compound & space group & system & method & remark & result \\
\hline
gaseous Ge(allyl)Cl3 & - & - & PBE0-D3(BJ) & - & μ 2.74 D; ε_HOMO -7.83 eV; theoretical E_LUMO − E_HOMO 6.26 eV; zero-point vibrational energy 197.0 kJ mol⁻¹; standard absolute molar entropy, 298 K 425 J/(mol K); wavenumber of the strongest IR-active mode in the harmonic approximation 434 cm-1 \\
solid Mg(C13H25N2)2 (C13H25N2 has SMILES CC(=CC(C)=NC(C)(C)C)[N-]C(C)(C)C) & - & molecular crystal in the P21/c structure, primitive cell of 4 formula units & r²SCAN-D4//rev-vdW-DF2 & the same calculation in rev-vdW-DF2 missed its lab check on differences between like compounds & static energy of sublimation ΔE_sub, phonons and molecular vibrations excluded 131.4 kJ mol⁻¹; enthalpy of sublimation at 298 K, estimated as the static sublimation energy minus 2RT 126.5 kJ mol⁻¹; D4 dispersion correction to the static sublimation energy 93.7 kJ mol⁻¹ \\
gas-phase ion-pair formation e⁻ + GeH2(NCMe) → GeH(NCMe)⁺ + H⁻ + e⁻ & - & NCMe: acetonitrile & CCSD(T)//ωB97X-D3(BJ) & not checked against measurements & thermochemical threshold at 0 K 8.35 eV \\
bixbyite In2O3 & Ia-3 & Co on In's site, S6-symmetric In site, neutral & PBEsol (partly with r²SCAN force constants) + T-matrix and Boltzmann transport & the same calculation in r2SCAN missed its lab check & 300 K lattice thermal conductivity at a defect density of 1E17 cm-3 12.8 W/mK; 300 K lattice thermal conductivity at a defect density of 1E18 cm-3 12.8 W/mK; lattice heat conductivity for 1 × 10¹⁹ defects per cubic centimeter at room temperature 12.7 W/mK; phononic thermal conductivity at room temperature with 1 × 10²⁰ defects per cubic centimeter 12.1 W/mK; phonon thermal conductivity at room temperature and a defect density of 1 × 10²¹ cm⁻³ 9.18 W/mK \\
HfSiO4 & I41/amd & Mo on Si's site, in the growth that favours it most, with chemical potentials relative to the elements of -2.09 eV for Mo and -5.05 eV for Si & r²SCAN with HSE06 band edges & not checked against measurements & energy of formation for net charge +2 with the electron chemical potential at the VBM -3.96 eV; energy of formation for net charge +1 with the electron chemical potential at the VBM -0.97 eV; energy of formation for net charge 0 with the electron chemical potential at the VBM 2.81 eV; energy of formation for net charge -1 with the electron chemical potential at the VBM 8.04 eV; energy of formation for net charge -2 with the electron chemical potential at the VBM 14.53 eV; energy of formation for net charge -3 with the electron chemical potential at the VBM 20.62 eV \\
diamond (C) & - & Pd(C), q = +2, no scattering by free electrons or holes & r²SCAN + T-matrix and Boltzmann transport & this method missed its lab check on dopants that give free carriers & defect concentration for a 10% reduction in lattice thermal conductivity at room temperature 1.6e+18 cm^-3; defect concentration for a 50% reduction in lattice thermal conductivity at room temperature 2.2e+19 cm^-3 \\
amorphous In-Ga-Zn-O (In:Ga:Zn = 1:3:2) & - & O atom (bonded to 2 Ga and 1 Zn; 3.65 Å from the defect) at interstitial H (charge -1; as a hydroxyl; nearest metals Ga at 2.4 Å, Ga at 2.5 Å, Ga at 2.5 Å, Ga at 2.7 Å and In at 3.3 Å) & HSE06 on r²SCAN geometries & such values missed their lab check; a learned potential made the glass; it may ionize in a larger cell; metals trap two of the electrons, and in HSE06 such forms are almost never as stable as charge +1 & nuclear quadrupole coupling constant C_Q of ¹⁷O 3.92 MHz \\
wurtzite AlN with 8.33% Sc on the cation sublattice & - & (0001) growth plane, +3% biaxial strain, disorder represented by a single quasi-random Al44Sc4N48 supercell & r²SCAN+rVV10 & - & effective coordination number around Al 4.0; average bond distance of Al to its bonded neighbors 1.920 Å; effective coordination number around Sc 4.1; average bond distance of Sc to its bonded neighbors 2.092 Å; effective coordination number around N 3.9; average bond distance of N to its bonded neighbors 1.929 Å \\
clean MgO(100) surface with an adsorbed Ru_4 cluster & - & most stable cluster geometry obtained, surface reaction not included & HSE06+D3(BJ)//r²SCAN+rVV10 & the same calculation in r2SCAN+rVV10 missed its lab check; the program warned about an electronic state & cluster binding energy per atom vs. separated adatoms on the surface (positive = bound) 1.64 eV; cluster binding energy per atom with respect to atoms in vacuum (> 0 if bound) 2.93 eV; splitting energy into 2-atom + 2-atom adsorbed clusters 2.30 eV \\
Nb2N & P-31m, no. 162 & vacancy-mediated Ag diffusion, Nb-site substitutional–vacancy pair, vacancy also on the Nb site & PBEsol on r²SCAN geometries & the same calculation in r2SCAN missed its lab check & extrinsic diffusion activation energy (fixed vacancy concentration) 3.04 eV \\
zb-AlN:Hf with Hf on 6.25% of cation sites and compensating cation vacancies on 2.08% & - & relaxed lattice parameters and positions (zero stress), one Al44Hf3N48 SQS, no configurational averaging & r²SCAN+rVV10 & - & effective coordination number around Al 4.0; average bond distance of Al to its bonded neighbors 1.894 Å; effective coordination number around Hf 3.9; average bond distance of Hf to its bonded neighbors 2.025 Å; effective coordination number around N 3.9; average bond distance of N to its bonded neighbors 1.900 Å \\
bare Cu(111) surface & - & reaction Ru(tmm)(CO)3 → Ru(CO)3* + tmm* (Ru(tmm)(CO)3 = tricarbonyl(trimethylenemethane)ruthenium) at a full inhibitor layer of CF3COOH (bound by CF3COOH → C2O2F3* + ½ H2; 6.1 per nm²), A = 1.48 nm², P = 10 Pa & transition-state theory on r²SCAN+rVV10 & not checked against measurements; a surface atom is drawn up, over an unknown barrier; from a constrained structure, not a true saddle; the final products' energy is unknown; with estimated vibrations & log10 of the net turnover frequency in s⁻¹ at 150 °C, neglecting competing reactions -41.5; log10 of the net turnover frequency in s⁻¹ at 250 °C, neglecting competing reactions -33.6; log10 of the net turnover frequency in s⁻¹ at 350 °C, neglecting competing reactions -28.3 \\
the reaction AlH(CH3)2I* → AlH(CH3)2* + I* on Al-terminated γ-TiAl(110) & - & - & r²SCAN+rVV10//rev-vdW-DF2 & this method puts whole depositions too far uphill; an adsorbate has partly split; the slab's lower magnetic state isn't used & ΔE of reaction with adsorbates at infinite separation -0.05 eV \\
amorphous InGaZnO4 & - & O atom (bonded to 2 In and 1 Zn; 3.77 Å from the defect) at interstitial H (charge +1; as a hydroxyl; nearest metals Zn at 2.2 Å, In at 2.5 Å, In at 2.6 Å, Ga at 2.6 Å and In at 2.7 Å) & r2SCAN & not checked against measurements; a learned potential made the glass; without the cell's charged background, about 0.2 eV higher per unit of positive charge; with the core hole its sign may differ & ΔEB(O 1s, initial state) with respect to the pristine-film O average -0.41 eV; initial-state contribution to the O 1s binding energy shift, referenced to the same atom with no defect present 0.10 eV \\
C diffusion within the Σ5 symmetric tilt grain boundary with (310) boundary plane and [001] tilt axis in fcc Ag & - & - & RPBE & the same calculation in r2SCAN missed its lab check & activation energy for diffusion along [001] (including any defect formation energy) 0.40 eV; activation energy for diffusion along [1-30] (including any defect formation energy) 0.65 eV; activation energy in the easiest direction minus the bulk value -0.31 eV; ΔQ + E_seg for the direction of lowest activation energy, with ΔQ = Qgb − Q_bulk -0.71 eV \\
amorphous SiO2 with 4.1 OH per nm² & - & etch step (*O)3SiF + HF(g) → (*O)2SiF2 + *OH (HF breaking the Si-O back bond, with a neighbouring group of the surface as the proton's relay), at a site where one Si atom starts bonded to F at 1.58, O at 1.60, O at 1.61, O at 1.63 Å, 1.45 nm² cell & ωB97M-V//r²SCAN+rVV10 with a CCSD(T) cluster correction & not checked against measurements; one patch of a glass that a learned potential made; one site of one small amorphous model; the reference surface relaxed to a lower form; the surface is metastable, as it has a lower form & E_ads of the reactant prior to reaction (more negative = stronger binding) -0.50 eV; reaction energy from the separated reactants to the product -1.33 eV \\
amorphous In-Ga-Zn-O (In:Ga:Zn = 2:1:1) & - & O atom (bonded to 3 In and 1 Zn; 3.24 Å from the defect) at interstitial H (charge +1; as a hydroxyl; nearest metals Zn at 2.6 Å, In at 2.6 Å, In at 2.6 Å, Zn at 3.0 Å and Ga at 3.0 Å) & HSE06 on r²SCAN geometries & such values missed their lab check; a learned potential made the glass & nuclear quadrupole coupling constant C_Q of ¹⁷O -2.08 MHz \\
CH3F* on Si-terminated NiSi2(111) & - & - & rev-vdW-DF2 & - & adsorption zero-point energy difference, adsorbed minus free state 0.02 eV; net charge of the adsorbed species by Bader analysis -0.03 e; adsorbate-induced work function change, one adsorbate per 1.15 nm² -0.21 eV; maximum harmonic vibrational wavenumber of the adsorbate 3033 cm-1 \\
As-substituted 2H-MoS2 (P63/mmc, 6.25% of the S sublattice, 2.3×10²¹ dopants/cm³) & - & bulk layered structure, periodically repeated neutral impurities, r2SCAN+rVV10 lattice of the pure host, spin-orbit coupling not included & LAK on r²SCAN+rVV10 geometries & the same calculation in HSE06 missed its lab check & hole optical mass from rigid-band filling of the pure host to the same carrier concentration 0.968 m_0; bare plasma energy for the same number of holes in the rigid bands of the undoped host 1.81 eV \\
amorphous Ga-Zn oxide (Ga:Zn = 5:1) & - & O vacancy (charge +1; the missing O was bonded to 3 Ga; nearest metals Ga at 1.7 Å, Ga at 1.9 Å, Ga at 2.1 Å, Ga at 2.8 Å and Zn at 3.1 Å) & HSE06 on r²SCAN geometries & not checked against measurements; a learned potential made the glass; this form is never the stable one in HSE06 & standard deviation of the full EPR spectrum due to In, Ga and H hyperfine splittings 74.7 mT; rms EPR linewidth ΔB_rms (whole pattern, In, Ga and H hyperfine structure, top-contributing nucleus left out) 9.7 mT; participation ratio P of the spin distribution (~170-atom cell, whole cell = 1) 0.038 \\
[SbCl5(H2O)] in aqueous solution & - & octahedral, S = 0 & ωB97M-V/SMD//B3LYP-D4 with no outer waters & - & IAO charge on Sb 1.67 e; IAO charge per coordinated Cl (avg.) -0.38 e; IAO-derived charge of the aquo ligand 0.23 e; max q_IAO(H) 0.459 e \\
polar orthorhombic (space group No. 29) Hf0.5Zr0.5O2 co-substituted with Al (6.25% of cation sites) and Gd (6.25% of cation sites) plus compensating O-site vacancies (3.12% of O sites) & - & relaxed lattice parameters and positions (zero stress), one Hf14Zr14Al2Gd2O62 SQS, no configurational averaging & LDA & not checked against measurements & direction-averaged optical permittivity 5.16 \\
beta-Si3N4 & P63/m & interstitial Au, net spin 1 μB at charge 0 and 0 μB at charge -1 & HSE06 + one-dimensional multiphonon theory & other routes probably dominate; such values missed their lab check badly, and real capture can be far faster & direct MPE hole capture cross section at room temperature (initial charge -1) 1.4e-24 cm²; direct MPE hole capture cross section at 450 K (initial charge -1) 5.5e-24 cm²; hole trapping coefficient at room temperature via direct multiphonon emission, trap charge state -1 prior to capture 1.6e-17 cm³/s; activation energy of the hole capture cross section near 300 K for charge state -1 0.06 eV \\
monoclinic ZrO2 & P21/c, no. 14 & nearest-neighbor O(i)–Cl(O) pair, lowest formation energy configuration for each q & DD-r²SCAN & not checked against measurements & lowest eigenvalue of the elastic dipole tensor in charge state -1, with the Fermi level at the VBM (positive for lattice expansion) 3.2 eV; P2 (principal elastic dipole components ordered P1 ≤ P2 ≤ P3, positive = expansive), q = -1, EF = E_VBM 13.1 eV; P_max(q = -1, EF = E_VBM), largest eigenvalue of the elastic dipole tensor (positive = expansion) 20.3 eV \\